{"formula": "near-interfacial V_O in an amorphous Al2O3/InGaZnO4 bilayer, both layers amorphous", "case": "mixed Al/Ga/Zn coordination (1/1/1), 0.2 Å inside a-InGaZnO4 from interface 1", "xc": "HSE06", "remark": "one site in one model; shallow levels aren't counted; a lower structure may be missing", "stable charge state across the a-InGaZnO4 band gap [e]": 2}
{"formula": "monoclinic HfO2(-111) ALD starting surface with 2.3 terminal hydroxyls and 2.3 bridging hydroxyls (OH) per nm²", "case": "reaction Ru(chd)(CO)3 → Ru(chd)(CO)2* + CO (neutral ligand's displacement; chd = 1,3-cyclohexadiene), 1.31 nm² supercell", "xc": "transition-state theory on r2SCAN+rVV10", "remark": "not checked against measurements", "log₁₀ of the first-order rate constant for reaction from the adsorbed state, in s⁻¹, at 100 °C": -3.3, "log₁₀ of the first-order rate constant for reaction from the adsorbed state, in s⁻¹, at 200 °C": 0.3, "log₁₀ of the first-order rate constant for reaction from the adsorbed state, in s⁻¹, at 300 °C": 2.7, "log₁₀ of the first-order rate constant for reaction from the adsorbed state, in s⁻¹, at 400 °C": 4.3}
{"formula": "Ni-site Al in amorphous Ni55W45", "case": "averaged over sites", "xc": "RPBE on r2SCAN geometries", "remark": "not checked against measurements; a learned potential made the glass; only 1 site gave a value; sites were chosen for an easy hop of the host's atom", "barrier to jump into a neighbouring Ni vacancy [eV]": 0.06}
{"formula": "α-Al2O3", "sg": "#167", "case": "tungsten-on-aluminum substitution, defect charge +3, conc. 1E20 cm-3, temp. 300 K, relaxation-time approx., w/o free-carrier scattering", "xc": "r2SCAN + T-matrix and Boltzmann transport", "remark": "this method missed its lab check on dopants that give free carriers; the defect's scattering is probably a little low", "vibrational frequency below which modes carry 50% of the phonon heat flux [THz]": 5.2, "MFP at the 50% point of the phonon thermal conductivity accumulation function [nm]": 28}
{"formula": "the aqueous equilibrium [WO2(C2H4NO2)(OH)(H2O)] + C2H5NO2 ⇌ [WO2(C2H4NO2)(C2H5NO2)(OH)] + H2O", "case": "ligand, in any protonation state: glycinate", "xc": "PBE0-D3(BJ)/SMD//B3LYP-D4 with 12 explicit outer waters", "remark": "not checked against measurements, and ωB97M-V/SMD's mean absolute error on binding constants is 1.8 log units", "log10(K_eq) at T = 25 °C": -1.8}
{"formula": "bare W(110) surface", "case": "reaction [C4H3N]H* + HfCp(NMe2)3 → [C4H3N]Hf(C5H5)(NMe2)2* + HNMe2 (HfCp(NMe2)3 = (cyclopentadienyl)tris(dimethylamido)hafnium) at a full inhibitor layer of pyrrole (bound by pyrrole → C4H4N* + ½ H2; 4.7 per nm²), less one molecule per cell,, 1.48 nm² periodic slab, gas held at 10 Pa", "xc": "transition-state theory on rev-vdW-DF2//r2SCAN+rVV10", "remark": "not checked against measurements; from a constrained structure, not a true saddle; with estimated vibrations", "Arrhenius activation energy of the reaction from the adsorbed state at 250 °C [eV]": 0.64, "log10 of the forward rate constant from the adsorbed state (s⁻¹) at 250 °C": 2.0, "log10 of the reverse rate constant in s⁻¹ at 250 °C": 10.5, "log10 of the reactive sticking coefficient at 250 °C": -8.8}
{"formula": "bare Ru(0001) surface", "case": "reaction RuCp2 → C10H9Ru* + H* (by C-H scission; RuCp2 = bis(cyclopentadienyl)ruthenium) at a full inhibitor layer of ethanol (bound by EtOH → C2H5O* + ½ H2; 5.7 per nm²), surface cell area 1.57 nm²", "xc": "optB88-vdW//r2SCAN+rVV10", "remark": "not checked against measurements; the inhibitors move aside, over an unknown barrier", "ΔE_rxn (separated reactants → adsorbed products) [eV]": 0.31}
{"formula": "HfSiO4", "sg": "I41/amd", "case": "Al on Si's site, charge +1, spin 1, about C2 symmetry, nucleus: Hf with 8 O at 2.05 to 2.29 Å, 2.19 Å from the atom with the most spin, mean of 2 alike", "xc": "HSE06", "remark": "a lower, rearranged state exists", "integrated spin magnetization in the atom's Voronoi volume [electrons]": -0.010, "atomic p spin population ρ_p (PAW sphere) [electrons]": -0.001, "d contribution to the site's PAW-sphere spin magnetisation [electrons]": -0.010}
{"formula": "MFM capacitor at V = 0 (film: Pca21 Hf0.5Zr0.5O2 (001), both electrodes: TiN (111) with Ti termination)", "case": "8 cation planes thick, ordered alloy, rock-salt TiN strained to fit the film, abrupt single-domain model, polarization counted from cubic fluorite, with Ti in place of all the outermost cations at its top interface, polarized toward the top interface", "xc": "LDA on r2SCAN+rVV10 geometries", "remark": "not checked against measurements; sensitive to spin; the film became distorted at an interface", "out-of-plane internal field E_int in the film (positive if parallel to the polarization) [MV/cm]": -0.9}
{"formula": "CH3C(CH2)CH3/CoAl(110) with mixed Al/Co termination", "xc": "detailed balance with unit sticking on optB88-vdW//rev-vdW-DF2", "remark": "the same calculation in rev-vdW-DF2 missed its lab check on binding energies", "log10 k_des(200 °C) in s⁻¹": 6.4, "log10 k_des(300 °C) in s⁻¹": 8.4, "log10 k_des(400 °C) in s⁻¹": 9.8}
{"formula": "amorphous InGaZnO4", "case": "Zn atom (bonded to 4 O; 3.95 Å from the defect) at an O vacancy holding two H (charge 0; as two H on metals; the missing O was bonded to 2 In, 1 Ga and 1 Zn; nearest metals In at 2.1 Å, Zn at 2.2 Å, Ga at 2.3 Å, In at 2.6 Å and Zn at 3.0 Å)", "xc": "LAK on r2SCAN geometries", "remark": "such values missed their lab check; a learned potential made the glass", "⁶⁷Zn NQCC (C_Q) [MHz]": 23.1}
{"formula": "amorphous In-Zn mixed oxide with a molar In-to-Zn ratio of 1:1", "case": "O atom (bonded to 2 In and 2 Zn; 3.53 Å from the defect) at an O vacancy (charge 0; the missing O was bonded to 1 In and 3 Zn; nearest metals In at 1.5 Å, Zn at 1.7 Å, Zn at 2.4 Å, Zn at 2.4 Å and In at 3.4 Å)", "xc": "LAK on r2SCAN geometries", "remark": "such values missed their lab check; a learned potential made the glass", "C_Q(¹⁷O) [MHz]": 2.26}
{"formula": "gaseous Zr(OH)3⁺", "case": "singlet, cation of: trihydroxozirconium", "xc": "ωB97X-D3(BJ)", "stockholder (Hirshfeld) charge on Zr [e]": 1.30, "q_Hirshfeld per OH ligand [e]": -0.10}
{"formula": "GaN capped with Si3N4 on its polar surfaces", "case": "Si atom (bonded to 3 N at 1.75 to 1.77 Å and 1 Si at 2.46 Å; 1.8 Å from the defect's centre; 2.2 Å into the amorphous Si3N4 from the interface at the Ga face (0001) of GaN) at an N vacancy (charge +1; 1.5 Å into the amorphous Si3N4 from the interface at the Ga face (0001) of GaN) in a stack", "xc": "r2SCAN ΔSCF on HSE06 geometries", "remark": "atoms' shifts narrowly missed their lab check; one small model of the interface; a bond of the stack has broken; the frozen core made Si's shifts 12% too large in test molecules", "Si 2p chemical shift relative to the same atom in the absence of the defect [eV]": -0.40}
{"formula": "Mo-substituted orthorhombic Pca2_1 HfO2 (Mo on 12.5% of cation sites) compensated by vacancies on 6.25% of cation sites", "case": "fully relaxed, one Hf26Mo4O64 special quasirandom structure (SQS), single-domain, x_1 along the long axis and x_3 along P, with P referenced to fluorite", "xc": "PBEsol", "remark": "not checked against measurements", "C44 [GPa]": 64, "C55 [GPa]": 45, "C66 [GPa]": 90}
{"formula": "Mo(110) slab with a p(2×1) array of O adatoms in threefold-coordinated hollows (½ monolayer)", "case": "C atom (bonded to H, 2 C and Ru; one of 5 alike) of intact adsorbed RuCpEt(CO)2, adsorbed at an areal density of 0.89/nm²", "xc": "RPBE ΔSCF on r2SCAN+rVV10 geometries", "remark": "not checked against measurements", "core-level C 1s binding-energy shift (relative to C bonded to H, 2 C and Ru in gaseous RuCpEt(CO)2, after adding the adsorbate-free surface's work function) [eV]": -1.20}